| formula | space group | system | method | remark | defect formation energy [eV] |
|---|---|---|---|---|---|
| HfZrCN | R3m | neutral Zr vacancy, 28-atom supercell, referenced to the pure elements | DFT-PBE | - | 5.12 |
| Si3C | R-3m | neutral Si vacancy (next to 3 C), 32-atom host supercell, Si-rich regime | DFT (LDA) | - | 3.96 |
| vacancy-ordered double perovskite cesium hexachlorostannate(IV) | - | neutral H in an interstitial position, 36-atom supercell, referenced to the pure elements | r²SCAN+D3(BJ) | doubtful: it includes the strain energy of another functional's geometry | 1.37 |
| L11 NiCu | R-3m | neutral Cu vacancy, 32-atom host supercell, Cu-rich regime | DFT-PBEsol | - | 1.49 |
| Nb5Ge3 | Fmmm | neutral Nb vacancy (4-fold site), 32-atom host supercell, Nb-rich regime | DFT-PBE | doubtful: it includes the strain energy of another functional's geometry | 1.20 |
| In2AlGaS6 | R3 | neutral Li in an interstitial position, 30-atom supercell, referenced to the pure elements | PET-OMat-S (machine-learned potential) | - | -1.42 |
| CrPS4 | C2/m | neutral Cr vacancy, 36-atom cell, from the pure elements | rVV10 | - | 3.49 |
| altaite (lead(II) telluride) | - | neutral antisite Pb on the Te sublattice, 32-atom host supercell, Te-rich regime | DFT-PBE | doubtful: it includes the strain energy of another functional's geometry | 2.97 |
| Zn2SSe | C222 | neutral Zn vacancy, 32-atom supercell under +0.75% (110) biaxial strain ({100} of the parent cubic lattice), pure-element chemical potentials | PET-OMat-S (machine-learned potential) | - | 3.52 |
| Ba4Zr3SnO12 | P4/mmm | neutral O vacancy (site 2 of 5), 40-atom supercell, referenced to the pure elements | DFT-r2SCAN | - | 7.01 |
| NbW3Se8 | P-6m2 | neutral antisite W on the Se sublattice (site 2 of 4), 36-atom supercell, referenced to the pure elements | rVV10 | - | 5.22 |
| CuPt-type InGaP2 | - | neutral antisite In on the P sublattice (next to 1 Ga and 3 In), 28-atom supercell, referenced to the pure elements | DFT-PBE | doubtful: it includes the strain energy of another functional's geometry | 3.33 |